- B in an interstitial site of the Σ3 (111)[1-10] symmetrical tilt boundary in CsCl-structured RuAl, best interstitial site found, one segregated atom per 0.62 nm² of boundary plane: r²SCAN (remark: not checked against measurements) segregation energy, E_seg, with the solute at an interstitial site in bulk RuAl as reference (negative for attraction) 0.14 eV